First-principles data

Task: estimate the PBE0-D3(BJ) result for the gas-phase reaction TaH2 → TaH + H.
Answer: Ta-H distance to the leaving ligand in the reactant 1.781 Å, total Wiberg-Mayer bond order to the leaving ligand 0.90, relaxed force constant of the bond that breaks 188 N/m, Bader charge on the leaving ligand in the reactant -0.51 e and electronic dissociation energy to unrelaxed fragments 320 kJ/mol